Computed values

With r2SCAN+rVV10, we obtain for C2/c SrSiO3(11-1) on P63/mmc InSe(0001) a work of separation per unit area of 0.260 J/m2, a minimum atom–atom distance between film and substrate of 2.22 angstrom and an interface dipole Δ of -0.241 eV.

Calculations on a rutile IrO2 (100)/cubic SiC2N4 (110) stack with r2SCAN+rVV10 (remark: this method failed a lab check: work of separation) yield a work of separation per unit area of 1.06 J/m2.

Calculations on Cmcm InPO4(011) on Fm-3m PbTe(100) with r2SCAN+rVV10 yield a work of separation per unit area of 0.461 J/m2, a minimum atom–atom distance between film and substrate of 2.45 angstrom and an interface dipole Δ of 1.00 eV.

Calculations on a trigonal Er2O2Se (01-11)/TiO2 (100) [P42/mnm] stack with r2SCAN+rVV10 yield a work of separation per unit area of 0.724 J/m2, a minimum atom–atom distance between film and substrate of 1.83 angstrom and an interface dipole Δ of -0.368 eV.